rock-salt barium selenide, +1.5% biaxial strain in the (001) plane, other dimensions held by PBEsol → average nearest-neighbour interatomic distance 3.289 Å, shortest Se–neighbor distance in the first coordination shell 3.289 Å, longest Se–X distance (X = first-shell neighbor) 3.339 Å
hexagonal In$_{2}$SeS [P$\bar{6}$m2, #187] by PBE+D3(BJ) → average nearest-neighbour interatomic distance 2.598 Å, unit cell dimension a 3.956 Å, average distance from the In site to its 4 nearest neighbors 2.647 Å
orthorhombic PbMgSSe [Pmm2, #25], on the lattice of PbCdSSe by r2SCAN → average nearest-neighbour interatomic distance 2.653 Å, average distance from the Mg site to its 4 nearest neighbors 2.592 Å
trigonal EuGeN$_{2}$ [P3m1, #156], +2.4% uniaxial strain along [1-100], other dimensions held by PBEsol → average nearest-neighbour interatomic distance 1.995 Å, shortest N–neighbor distance in the first coordination shell 1.816 Å, longest N–X distance (X = first-shell neighbor) 2.138 Å
monoclinic Ge$_{3}$Si$_{3}$N$_{8}$ [C2, #5], on the lattice of Hf3Si3N8 by PBEsol → average nearest-neighbour interatomic distance 1.814 Å, average distance from the Ge site to its 4 nearest neighbors 1.914 Å
monoclinic platinum diarsenide [C2/c, #15], on the lattice of NiAs2 by LDA → average nearest-neighbour interatomic distance 2.297 Å, average distance from the Pt site to its 4 nearest neighbors 2.303 Å
zirconium ditelluride, 2D sheet, +0.75% biaxial strain in its plane by PBEsol → average nearest-neighbour interatomic distance 2.887 Å, thickness between the outermost atoms 3.605 Å, shortest Zr–neighbor distance in the first coordination shell 2.887 Å, longest Zr–X distance (X = first-shell neighbor) 2.887 Å
rhombohedral Sn$_{3}$Si$_{2}$Ge$_{5}$ [R3m, #160], +1.6% uniaxial strain along [0001], other dimensions held by PBE → average nearest-neighbour interatomic distance 2.557 Å, shortest Si–neighbor distance in the first coordination shell 2.461 Å, longest Si–X distance (X = first-shell neighbor) 2.662 Å